First-principles data

polar orthorhombic (Pca21) HfO2 with In on 12.5% of the cation sites and compensating vacancies on 3.12% of the O sites, stress-free, one quasi-random Hf28In4O62 cell, uniform polarization reversal through the tetragonal structure
functional: r2SCAN
remark: not checked against measurements; the tetragonal structure is no minimum here, so the path may pass by others
energy barrier for polarization reversal: 66.3 meV per formula unit
energy difference between the reversed and initial states at fixed dopant positions: 32.2 meV per formula unit
spontaneous polarization P_s (half the switched charge along c): 41.1 μC cm⁻²

Zn-Ti co-doped h-BN-like Al0.67Sc0.33N (4.17% Zn, 4.17% Ti of cation sites), constrained to be planar, stress-free, one quasi-random Al28Sc16Ti2Zn2N48 cell
functional: PBEsol
remark: not checked against measurements
energy difference from the wurtzite phase, E − E_wurtzite: 20.7 meV per formula unit

diamond (Fd-3m) with N on 1.56% of the C sites (2.8×10²¹ cm⁻³), periodic array of neutral dopants, at the undoped r2SCAN lattice, site symmetry 3m, no spin-orbit coupling
functional: HSE06 on r2SCAN geometries
remark: not checked against measurements; one dopant per cell can't show mixed charge states
number of free carriers per dopant atom in the host bands: 0.00

bare Cu(111), reaction SiH3(NiPr2) → C6H16NSi* + H* (by C-H scission; SiH3(NiPr2) = (diisopropylamino)silane), 0.88 nm² cell
functional: RPBE//r2SCAN+rVV10
remark: r2SCAN+rVV10 missed its lab check on barriers
reaction barrier from the adsorbed state: 1.28 eV
E_TS − E(separated reactants): 2.09 eV

perovskite-type SrTiO3/SrZrO3 superlattice with (111) interfaces, 1 and 1 cation planes in turn, stress-free, space group P21/c, pseudocubic axes a ≤ b ≤ c, single domain at 0 K and fixed strain
functional: PBEsol
remark: the same calculation in r2SCAN+rVV10 missed its lab check; omits the quantum motion that keeps real SrTiO3 non-polar
mean zero-frequency dielectric permittivity ε(0): 77.8
static ε_r normal to the layers: 71.4
ε_s along a: 77.7
static dielectric tensor component ε_bb: 77.8
static permittivity ε_c: 77.8

peroxide O-O bond arising from self-trapping of holes (net charge +2) in the amorphous Ga2O3 network, on atoms within a few Å of an O site at the top of the valence band, originally bonded to Ga at 1.84 Å, Ga at 1.90 Å
functional: r2SCAN
remark: a learned potential made the glass; not checked against measurements, and a related check on crystals missed; a single hole may be bound too weakly; one site in one model; includes a lasting rearrangement of the glass
effective correlation energy U_eff: 0.06 eV

amorphous In-Ga-Zn oxide (In:Ga:Zn = 2:1:2), O atom (bonded to 1 In, 2 Ga and 1 Zn; 2.53 Å from the defect) at interstitial H (charge +1; as a hydroxyl; nearest metals Zn at 2.4 Å, In at 2.5 Å, Ga at 2.5 Å, Ga at 2.5 Å and Zn at 2.6 Å)
functional: r2SCAN
remark: not checked against measurements; a learned potential made the glass; without the cell's charged background, about 0.2 eV higher per unit of positive charge; with the core hole its sign may differ
ΔE_B(O 1s, initial state) with respect to the pristine-film O average: 0.23 eV
defect-induced initial-state shift in the O 1s binding energy of the same atom: 0.04 eV

gaseous Al(hfac)(CH3)2, hfac: hexafluoroacetylacetonate
functional: PBE0-D3(BJ)
total dipole moment: 1.20 D
orbital energy of the HOMO, ε_HOMO: -7.49 eV
calculated frontier orbital energy gap: 4.07 eV
ZPVE: 366.5 kJ/mol
standard absolute entropy, 298 K: 557 J/(mol K)

amorphous multicomponent oxide with In, Ga and Zn cations in a mole ratio of 4:1:1, O atom (bonded to 3 In and 1 Zn; 3.61 Å from the defect) at interstitial H (charge +1; as a hydroxyl; nearest metals Zn at 2.4 Å, In at 2.5 Å, In at 2.6 Å, In at 2.7 Å and In at 2.7 Å)
functional: r2SCAN
remark: such values missed their lab check; a learned potential made the glass
C_Q(¹⁷O): -2.93 MHz
quadrupolar asymmetry parameter η_Q: 0.81

substitutional C at the O site in an amorphous Ta2O5 stack between TiN(001) electrodes with 5.2 extra O/nm², in the electrode's outer plane at interface 1, at a site bonded to 1 Ta + 1 Ti, 8.6×10¹³ per cm²
functional: PBEsol
remark: one site in one model; the defect moves or rebonds away from this site; includes a wider rearrangement of the stack; only its sign was checked against measurements
shift in electron barrier height (positive if the EWF increases): 0.02 eV

amorphous In-Ga-Zn oxide (In:Ga:Zn = 10:1:1), O atom (bonded to 3 In and 1 Zn; 3.75 Å from the defect) at interstitial H (charge -1; as a hydroxyl; nearest metals In at 2.6 Å, In at 2.7 Å, In at 2.7 Å, In at 2.8 Å and In at 2.9 Å)
functional: r2SCAN
remark: such values missed their lab check; a learned potential made the glass; it may ionize in a larger cell; metals trap two of the electrons, and in HSE06 such forms are almost never as stable as charge +1; the sign means little, as η is near 1
C_Q(¹⁷O): 2.87 MHz
quadrupolar asymmetry parameter η_Q: 0.94

Y/Ta co-doped tetragonal Hf0.5Zr0.5O2 (P42/nmc) with 12.5% Y and 12.5% Ta on the cation sites, stress-free, one quasi-random Hf12Zr12Y4Ta4O64 cell
functional: r2SCAN+rVV10
remark: not checked against measurements
calculated band gap (counting any defect levels): 4.31 eV